Calculated properties

Crystal & Space group & Case & Functional & Remark & ¹H Fermi contact coupling [MHz] & ¹H anisotropic hyperfine constant b (A∥ = a + 2b) [MHz] & Voronoi spin population of the atom [electrons] \\
\hline
HZO & Pc & pair made of the hydrogen interstitial and a tungsten-for-hafnium substitution, polar orthorhombic phase, Hf and Zr in alternate (001) planes, charge +1, spin 1, about C1 symmetry, nucleus: H with 1 O at 0.97 Å, 1 W at 2.41 Å and 1 Zr at 2.41 Å, part of the defect, 2.41 Å from the atom with the most spin & PBEsol on HSE06 geometries & - & 5.45 & 4.27 & 0.018 \\
cubic yttrium oxide & Ia$\bar{3}$ & pair made of the hydrogen interstitial and a zirconium-for-yttrium substitution, charge -1, spin 1/2, on the Y site with 6 O at a mean 2.28 Å, about C1 symmetry, nucleus: H with 4 Y at 2.28 to 2.35 Å and 5 O at 2.53 to 2.60 Å, part of the defect, 4.43 Å from the atom with the most spin & HSE06 & - & -0.05 & 0.54 & 0.000 \\
wurtzite AlN & P63mc & Zn on Al's site next to interstitial H, charge -1, spin 1/2, about Cs symmetry, nucleus: H with 3 Al at 1.96 to 2.05 Å and 3 N at 2.07 to 2.14 Å, part of the defect and with the most spin & r²SCAN on HSE06 geometries & this charge is never the stable one & 1136 & 1.37 & 0.524 \\
zinc-blende GaP & F-43m & Te on P's site next to interstitial H, charge +1, spin 1/2, about Cs symmetry, nucleus: H with 1 P at 1.50 Å, part of the defect, 4.13 Å from the atom with the most spin & r²SCAN on HSE06 geometries & this charge is never the stable one & 420 & 1.06 & 0.200 \\
4H-silicon carbide & P6$_{3}$mc & pair made of the hydrogen interstitial and a vanadium-for-silicon substitution, 4H polytype, charge -1, spin 1/2, on the hexagonal site of Si, about Cs symmetry, nucleus: H with 1 V at 1.66 Å and 2 Si at 1.86 to 1.91 Å, part of the defect, 1.66 Å from the atom with the most spin & r²SCAN on HSE06 geometries & - & -23.2 & 15.9 & 0.025 \\
anatase (titanium dioxide) & - & pair made of the hydrogen interstitial and an aluminum-for-titanium substitution, charge +1, spin 1/2, about Cs symmetry, nucleus: H with 1 O at 0.98 Å, part of the defect, 3.83 Å from the atom with the most spin & PBEsol on HSE06 geometries & a lower, rearranged state exists & -0.40 & 1.01 & 0.000 \\
monoclinic HfO2 & P21/c & W on Hf's site next to interstitial H, charge -1, spin 1, about C1 symmetry, nucleus: H with 1 W at 1.64 Å, part of the defect, 1.64 Å from the atom with the most spin & r²SCAN on HSE06 geometries & - & -39.6 & 10.4 & 0.076 \\
zircon-type hafnium silicate & - & pair made of the hydrogen interstitial and a lanthanum-for-hafnium substitution, charge +1, spin 1/2, about C1 symmetry, nucleus: H with 1 O at 0.99 Å and 1 La at 2.64 Å, part of the defect, 6.73 Å from the atom with the most spin & HSE06 & the defect's images may have set the spin's place & 0.01 & 0.29 & 0.000 \\
diamond-cubic germanium & Fd$\bar{3}$m & pair made of the hydrogen interstitial and substitutional carbon, at the measured lattice, charge 0, spin 1/2, about C3v symmetry, nucleus: H with 1 C at 1.11 Å, part of the defect, 2.17 Å from the atom with the most spin & PBEsol on HSE06 geometries & - & -8.50 & 13.4 & 0.109 \\